tetragonal Ta5RuGe2 [P-4m2], constrained to the V5RuGe2 lattice by HSE06 hybrid DFT → calculated energy gap 0.00 eV
rhombohedral AgLaO2 [R-3m] by MN12-SX → calculated energy gap 3.97 eV
MgCdPbHgSe4 [I-4], at 3 GPa by DFT-LDA → calculated energy gap 0.95 eV
monoclinic Pt4ZrSTe9 [Cm], constrained to the Hf4ZrSTe9 lattice by rVV10 → calculated energy gap 0.00 eV
tetragonal PdPtSi2 [P4mm], [100] axis strained uniaxially by -1% by revTPSS → calculated energy gap 0.00 eV
stannite Cu2HgGeS4 [I-42m], [100] axis strained uniaxially by +2% by sX-LDA → calculated energy gap 1.21 eV; vs experimental value: unstrained Cu2HgGeS4 (high-temperature orthorhombic, Pmn21): band gap 1.6 eV
Co3Si [Cmcm] by r2SCAN meta-GGA → calculated energy gap 0.00 eV; vs experimental value: Co3Si (phase not stated): band gap 0 eV (metallic, no gap)
rhombohedral MoRu3Ge4 [R3] by HSE06 hybrid DFT → calculated energy gap 0.00 eV